Computed values

When KBa2VO5 (I4/mcm) is calculated with r2SCAN+rVV10, the formation energy from the elements is -2.84 eV/atom.
When TcSb (P63/mmc) is calculated with r2SCAN, at 300 K with vibrations, the r2SCAN volume at 300 K including vibrational effects is 20.16 Å^3/atom.
When Hf4Ti2C (R-3m) is calculated with r2SCAN, the atomic volume is 18.4 Å^3/atom.
When InNbS2 (P-6m2) is calculated with r2SCAN, from the Fermi surface, the average plasma frequency ωp is 3.19 eV.
When TaGe (Pnma) is calculated with r2SCAN+rVV10, the atomic volume is 16.4 Å^3/atom.
We ran r2SCAN on Zr5Ir3C (P6_3/mcm) and found that its atomic volume is 17.4 Å^3/atom.
When NaZrTe2 (R-3m) is calculated with r2SCAN, the formation energy from the elements is -1.10 eV/atom.
When K2HgO2 (I4/mmm) is calculated with r2SCAN+rVV10, the formation energy from the elements is -1.23 eV/atom.
When double perovskite Ba2YSbO6 (Fm-3m) is calculated with r2SCAN, the εs is 21.7. As measured, Ba2YSbO6 (Fm-3m) has a static permittivity of 25 (cubic).
When PtTl2 (I4/mcm) is calculated with r2SCAN, the calculated density is 14.81 g/cm³, the energy relative to the most stable decomposition products is 17 meV/atom, the atomization energy per atom is 3.38 eV/atom and the density of states at the Fermi energy is 0.33 per eV per atom.
When ScCuBeP2 (P3m1) is calculated with phonons alone in PBEsol, at 300 K, the 300 K mean free path of conduction electrons is 16.0 nm.
When SrGa7 (P4/mmm) is calculated with r2SCAN, the atomic volume is 21.3 Å^3/atom.